DFT results

| formula | symmetry | case | method | remark | result |
|---|---|---|---|---|---|
| Ba2Rh2Si3Ge3 | C2, no. 5 | uniaxially strained by -2.25% along [001] | PBEsol | - | atomic volume 19.5 A^3/atom |
| CaCo2Ge2 | I4/mmm, no. 139 | - | PBEsol+U | - | D(E) averaged from about 0.2 eV below to about 0.2 eV above E_F 0.455 states/eV per atom |
| V5Si | Cmmm | - | PET-OMat-S (machine-learned potential) | without LO-TO splitting | maximum zone-center phonon frequency (no LO-TO splitting) 380 1/cm |
| Cs2AgAuTiS4 | C222, no. 21 | at 0.5 GPa | MS-PBEl | - | calculated E_gap 1.53 eV |
| La2Tl2SSe3 | P3m1, no. 156 | keeping the Y2Tl2SSe3 lattice | PBEsol | without LO-TO splitting | maximum zone-center phonon frequency (no LO-TO splitting) 258 1/cm |
| MoNb2TaC4 | Pmmm | - | r²SCAN | - | atomic volume 11.0 A^3/atom |
| LiAgAl2 | P4/mmm, no. 123 | - | PBEsol | - | frequency of the lowest Γ-point optical mode (negative values denote imaginary frequencies) 140.6 1/cm |
| Cd2Si2PSbAs2 | C2 | +2% uniaxial strain along [010] | r²SCAN | - | calculated minimum direct band gap 0.866 eV |
| Pt4GaGe | P4/mmm, no. 123 | - | r²SCAN | - | intrinsic resistivity at 300 K 3.5 μΩ·cm |
| Al5P3Sb2 | R3m, no. 160 | - | r²SCAN | - | heat of formation -0.47 eV/atom |
| Rh2In3 | P-3m1, no. 164 | uniaxially strained by -0.8% along [0001] | HSE06 | - | D(E) averaged from about 0.2 eV below to about 0.2 eV above E_F 0.530 states/eV per atom; strain-induced change in total energy 0.814 meV per atom; σ (uniaxial, tension positive) -1.493 GPa |
| SrCd2O3 | Immm, no. 71 | - | MACE-MPA-0+D3(BJ) (machine-learned potential) | - | incompressibility 96 GPa |